Simulation summary

| compound | space group | case | theory | remark | result |
|---|---|---|---|---|---|
| Cd4SeS3 | Pmn21 | electrons | HSE06 + spin-orbit coupling | - | Seebeck coefficient (1e+18 cm⁻³ doping, 600 K) -350 μV/K; Seebeck coefficient (1e+19 cm⁻³ doping, 600 K) -167 μV/K; Seebeck coefficient (1e+20 cm⁻³ doping, 600 K) -51 μV/K |
| ZnAl4O7 | C2/c | positive charge carriers (holes) | r2SCAN + spin-orbit coupling | The holes are so heavy that they may hop rather than move in bands, which the calculation assumes | Seebeck coefficient (1e+18 cm⁻³ doping, 600 K) 852 μV/K; Seebeck coefficient (1e+19 cm⁻³ doping, 600 K) 654 μV/K; Seebeck coefficient (1e+20 cm⁻³ doping, 600 K) 456 μV/K; Seebeck coefficient (1e+21 cm⁻³ doping, 600 K) 258 μV/K |